First-principles data

At the HSE level, interstitial N atom in the vicinity of the SiO$_2$/Si$_3$N$_4$ interface (amorphous SiO$_2$ layer, 1.2 Å away from interface 1, bonded to 1 nitrogen when the charge is +3 and to 3 silicon when it is -3) (remark: one site in one model; a metastable level; includes a wider rearrangement of the stack; the defect moves or rebonds away from this site; its depth differs with its charge; this method missed its lab check; includes rebonding) shows a vertical level above valence band of amorphous Si3N4 (charge -2 to -1) of -0.06 eV, a relaxation energy after the vertical transition (charge -2 to -1) of 3.75 eV and a mass-weighted displacement ΔQ between the charge states (-1/-2) of 29.5 amu^½ Å.